Simulation summary

Compound & Symmetry & System & Method & Result \\
\hline
hexagonal Ru₆LiP₄ & P6̄m2 & (101̄1) face & r2SCAN & surface energy 1.81 J/m2 \\
4H-zinc sulfide & - & - & perturbation theory (r2SCAN) & electronic permittivity, as AMSET was given it 5.4 \\
zircon-type yttrium orthovanadate & - & - & r2SCAN & lattice thermal conductivity in its best direction at 300 K by the Boltzmann equation in r2SCAN 11.48 W/(m K) \\
Zn2GaO2N & Cmc21 & - & perturbation theory (r2SCAN) & electronic permittivity, as AMSET was given it 4.7 \\
GeSi7 & P-43m & - & Boltzmann equation in r2SCAN & share of the lattice thermal conductivity that is tunnelling between modes at 300 K by the Boltzmann equation in r2SCAN 0.00 %; ratio of the best direction's lattice thermal conductivity to the worst's at 300 K by the Boltzmann equation in r2SCAN 1.00; lattice thermal conductivity in its worst direction at 300 K by the Boltzmann equation in r2SCAN 68.61 W/(m K); mean width of the phonons, as a share of their frequency, at 300 K by the Boltzmann equation in r2SCAN 0.30 %; mean lattice thermal conductivity at 300 K by the Boltzmann equation in r2SCAN 68.61 W/(m K) \\
trigonal ZnMgO₂ & P3m1 & temperature: 300 & PBEsol & lattice thermal conductivity along c at 300 K by the Boltzmann equation in PBEsol 32.29 W/(m K) \\
zircon-type scandium vanadate & I4₁/amd & - & r2SCAN & magnetic moment 0.00 μB/atom \\
triclinic TiHf₇O₁₆ & P1 & (010) face & r2SCAN & surface energy 1.36 J/m2 \\
α-bismuth arsenate & - & - & HSE06 & computed band gap 4.84 eV \\
rhombohedral platinum sesquisulfide & R3̄m & - & r2SCAN+rVV10 & volume 18.0 Å³/atom \\
tetragonal CdMgSe₂ & P4̄m2 & - & Boltzmann equation in r2SCAN & share of the lattice thermal conductivity that is tunnelling between modes at 300 K by the Boltzmann equation in r2SCAN 0.78 %; ratio of the best direction's lattice thermal conductivity to the worst's at 300 K by the Boltzmann equation in r2SCAN 1.21; lattice thermal conductivity in its worst direction at 300 K by the Boltzmann equation in r2SCAN 6.66 W/(m K); mean width of the phonons, as a share of their frequency, at 300 K by the Boltzmann equation in r2SCAN 1.11 %; mean lattice thermal conductivity in r2SCAN at 300 K 7.61 W/(m K) \\
trigonal Sc₂NaS₃ & P3̄m1 & - & r2SCAN & volume 19.2 Å³/atom \\